DFT results

Mg15O20TiV4 [P21/m, #11], (010) facet, on: cation | r2SCAN+U | adsorption energy of CO on a metal or metalloid ion -1.38 eV | adsorption energy of H2O on a metal or metalloid ion -1.02 eV | adsorption energy of CO on a metal or metalloid ion less that of H2O -0.36 eV
BiNa6O8Ta [P2, #3], (011) facet | DFT (r2SCAN) | surface energy 0.66 J/m2
PtSe2Sn2 [P21/c, #14], no spin | r2SCAN+rVV10 | formation energy -0.53 eV/atom
Bi2Na6O [R-3, #148] | r2SCAN+rVV10 | density 4.35 g/cm³ | energy above competing phases 113 meV/atom | cohesive energy 2.30 eV/atom | states at Fermi level 0.05 per eV per atom